Calculated properties

| crystal | symmetry | functional | result |
|---|---|---|---|
| intermetallic CaCdLaAg | P4mm, No. 99 | r²SCAN+SOC | DOS within ~0.2 eV of EF 0.759 states/eV per atom; Fermi velocity averaged over the Fermi surface 3.704 10⁵ m/s |
| La2Ga3Ge | Pmm2 | PET-MAD-S 1.6 (machine-learned potential) | atomic volume 23 Å3/atom |